Calculations on CaIrGeSi₂ [I4mm] with r2SCAN yield a density of 6.68 g/cm³, a cohesive energy of 5.12 eV/atom and a states at Fermi level of 0.35 per eV per atom. Calculations on LuRu [Pm-3m] with r2SCAN yield a density of 12.61 g/cm³, an energy above competing phases of -3 meV/atom, a cohesive energy of 5.76 eV/atom and a states at Fermi level of 0.79 per eV per atom.